Q: What does B2GP-PLYP-D3(BJ)//ωB97X-D3(BJ) give for the gas-phase dissociative ionization e⁻ + NHBr2 → NBr2⁺ + H + 2 e⁻ (remark: not checked against measurements)?
A: The thermochemical threshold energy at 0 K is 12.90 eV.

Task: estimate the r2SCAN+rVV10 result for monoclinic (P21/c) HfO2 (clamped to the polar phase's (011) plane at +1% biaxial strain, in its own lowest orientation).
Answer: density 10.263 g/cm³ and effective polar phonon frequency 329 cm-1

Task: estimate the HSE06 on r2SCAN geometries result for an O atom (bonded to 2 In and 1 Ga; to 3 In and 1 Ga without the defect; 3.69 Å from the defect) at an O vacancy (charge 0; the missing O was bonded to 2 In and 1 Zn; nearest metals In at 1.6 Å, In at 1.9 Å, Zn at 3.4 Å, Zn at 3.4 Å and Zn at 3.5 Å) in amorphous InGaZnO4 of low density (5.53 g/cm³) (remark: such values missed their lab check; a learned potential made the glass).
Answer: quadrupole coupling C_Q of ¹⁷O 4.43 MHz

Task: estimate the r2SCAN result for Cl at the coincidence interface of Cu(111) with Ru(0001) (most stable site, one solute atom per 0.72 nm², matched at 13:12 surface cells, rotated by 16.1°, Ru strained by -2.7% and -2.7%) (remark: an idealized interface, with no sites tried inside the Ru).
Answer: shortest Cl-Ru distance from the solute 2.41 Å, shortest Cl-Cu distance from the solute 2.55 Å, Bader charge of the Cl solute -0.59 e and Voronoi volume of the Cl solute 13.3 Å³

Q: What does rev-vdW-DF2 give for an ordered monolayer of the thiol C11H24S (R-SH → RS* + H*, R = undecyl, H* on a surface anion) on unmodified Cu<sub>2</sub>O (111) surface (remark: this kind of calculation missed its lab check; a non-stoichiometric surface may be more stable; at one density or more, the molecules pull a cation off the surface, and may etch it; at one density or more, includes a rearrangement of the surface)?
A: The packing density with the lowest energy per molecule (out of 3.23 and 4.84) is 3.23 molecules/nm².

Q: What does HSE06-D3(BJ)//r2SCAN+rVV10 give for the reaction GeH2* → Ge* + H2(g) (elimination from an adsorbed fragment; the group's H leaves with one of its own H atoms) bridging neighbouring atoms of two dimers in one row (Si and Si) on otherwise H-covered Si(001) with a (2×1) reconstruction (2.36 nm² supercell) (remark: not checked against measurements)?
A: The activation barrier is 1.70 eV and the reverse barrier (from the adsorbed products) is 1.03 eV.

Q: What does HSE06 on r2SCAN geometries give for an O atom (bonded to 2 In and 1 Zn; 3.51 Å from the defect) at interstitial H (charge +1; as a hydroxyl; nearest metals In at 2.3 Å, Zn at 2.5 Å, In at 2.6 Å, Zn at 3.0 Å and In at 3.1 Å) in a-In–Ga–Zn–O with cation ratio In:Ga:Zn = 2:1:3 (remark: such values missed their lab check; a learned potential made the glass)?
A: The quadrupole coupling C_Q of ¹⁷O is 5.12 MHz.

Task: estimate the HSE06 result for the N-N pair (N<sub>i</sub>–N<sub>i</sub>) in 4H-carborundum (4H polytype, charge +1, spin 1/2, about C1 symmetry, nucleus: Si with 2 N at 1.67 to 1.73 Å and 3 C at 1.79 to 2.24 Å, 1.67 Å from the atom with the most spin) (remark: this charge is never the stable one; the isotropic part lacks core polarization).
Answer: principal ²⁹Si hyperfine value (smallest in size) 21.4 MHz, principal ²⁹Si hyperfine value (middle in size) 23.9 MHz and principal ²⁹Si hyperfine value (largest in size) 24.6 MHz